Computed values

Si(110) with H termination away from the reaction site, reaction SiH3* + H* → SiH2* + H2(g) (elimination from an adsorbed fragment; the group's H leaves with the other site's H) at two bonded surface atoms (Ge-SiH3 and Ge-H), cell cross-section 1.25 nm² parallel to the surface by r2SCAN+rVV10 (remark: the path's product lies well above the lowest) => change in the reaction energy on including ZPE, with the products fully separated -0.14 eV
α-cristobalite SiO2(101) with 4.9 single silanols per nm², reaction O-H* + MoOCl4 → O-MoCl4(OH)*, 1.63 nm² cell by r2SCAN+rVV10 (remark: this method missed its lab check on barriers; a higher saddle may lie on the way) => ΔE‡ (from the adsorbed state) 0.66 eV, ETS relative to the separated reactants -0.28 eV